PBEsol, with HSE06's band energies predicts that Mg$_{3}$HgS$_{4}$ [P-43m, #215] has a hole transport relaxation time τ$_{h}$ of 9 fs, a μ$_{h}$ (best axis, full matrix elements) of 10 cm²/(V s), an absolute value of the Seebeck coefficient S at p = 10¹⁸ cm⁻³ (p-type, same model) of 610 μV/K, a hole density-of-states effective mass (HSE06 bands) of 3.05 m_e, an electron weighted mobility μ$_{w}$ (mobility × DOS mass^(3/2)) of 23 cm²/(V s) and a hole weighted mobility μ$_{w}$ (mobility × DOS mass^(3/2)) of 51 cm²/(V s).
PBEsol, with HSE06's band energies gives Rb$_{3}$Au$_{2}$Br [I4/mmm, #139] a hole transport relaxation time τ$_{h}$ of 7 fs, a μ$_{p}$ ∥ c (uniaxial crystal) of 3 cm²/(V s), a μ$_{h}$ (best axis, full matrix elements) of 8 cm²/(V s), an absolute value of the Seebeck coefficient S at p = 10¹⁸ cm⁻³ (p-type, same model) of 630 μV/K, a hole density-of-states effective mass (HSE06 bands) of 5.53 m_e and a hole weighted mobility μ$_{w}$ (mobility × DOS mass^(3/2)) of 77 cm²/(V s).